DFT results

| Compound | Case | Theory | Remark | Result |
|---|---|---|---|---|
| Si(100)-(2×1), with one F on each dimer atom | etch step (*Si)SiF3 + HF(g) → *SiH + SiF4(g) (HF breaking the last Si-Si back bond; once the site has reacted with 2 F2), 1.18 nm² cell | r2SCAN+rVV10 | not checked against measurements | binding energy of the reactant on the surface before reaction (negative if bound) -0.31 eV; energy change of reaction, separated reactants to products after desorption -1.50 eV; energy of reaction from the isolated reactants to the adsorbed products, without desorption -1.90 eV; desorption energy (E_des) of the gas-phase product 0.41 eV |
| hydroxylated α-cristobalite SiO2(101) with 4.9 single silanols per nm² | reaction O-H* + Si(nPr)Cl3 → O-Si(nPr)Cl2* + HCl (first ligand exchange), 1.63 nm² cell | HSE06-D3(BJ)//r2SCAN+rVV10 | not checked against measurements | pre-reaction adsorption energy, negative when bound -0.71 eV; energy change on going from the separated reactants to the separated products -0.56 eV; reaction energy ΔE, separated reactants → separated products, at the most favorable site found -0.73 eV; energy of reaction from isolated reactants to adsorbed products, before any product desorbs -1.07 eV; E_des of the gaseous product 0.52 eV |
| pseudomorphic Si0.5Ge0.5(001)-2×1 on the Si lattice (−2.0% strain), with co-adsorbed H on sites surrounding the reaction site | reaction Ge2H6(g) → GeH3* + GeH3* (dissociative adsorption) at the two atoms of one dimer (bare Si and bare Si), 2.36 nm² cell | r2SCAN+rVV10 | not checked against measurements; one random arrangement of the alloy | pre-reaction adsorption energy, negative when bound -0.51 eV; energy of reaction, from isolated reactants to product -2.63 eV |